Computed values

PBE predicts that LiFe₆Ge₆ in P6/mmm, #191 has a theoretical energy gap of 0.00 eV.
HSE06 gives RbFeBrCl₂ in Ibam, #72 a theoretical energy gap of 3.40 eV.
HSE06 predicts that W₄Si₈N₁₆Se₃ in P1, #1 has a theoretical energy gap of 2.06 eV.
r²SCAN+rVV10 gives thorium nitride iodide in R3̄m, #166 a theoretical energy gap of 2.03 eV.
r2SCAN gives Sr₂HfO₄ in P2₁/c, #14 a theoretical energy gap of 4.64 eV.
DD-RSH-CAM with spin-orbit coupling predicts that Pb₂HgF₆ in P6̄2m, #189 has a theoretical energy gap of 4.97 eV.
r2SCAN gives Cd₂NiOsO₆ in P2₁/c, #14 a theoretical energy gap of 0.00 eV.
r2SCAN predicts that MgBeSi2N4 in Pc has a theoretical energy gap of 5.49 eV.
PBE predicts that Dy₂MgSi₂ in P4/mbm, #127 (remark: 4f levels left out) has a theoretical energy gap of 0.00 eV.
r2SCAN predicts that Na₂P₃ in Fmmm, #69 has a theoretical energy gap of 0.48 eV.
r2SCAN gives Ni₃V₂S₆ in P3̄1m, #162 a theoretical energy gap of 0.00 eV.
DD-r²SCANH with spin-orbit coupling gives elpasolite Cs₂NaYBr₆ in Fm3̄m, #225 a theoretical energy gap of 7.03 eV.
DD-r²SCANH with spin-orbit coupling predicts that lanthanum metaborate in C2, #5 has a theoretical energy gap of 8.79 eV.
r²SCAN+rVV10 predicts that Li₃ZnInSi₂ in I2₁2₁2₁, #24 has a theoretical energy gap of 0.11 eV.
r²SCAN+U gives indium orthoniobate in Pnc2, #30 a theoretical energy gap of 3.83 eV.
PBE gives LiNiPtGa₄ in P4/mmm, #123 a theoretical energy gap of 0.00 eV.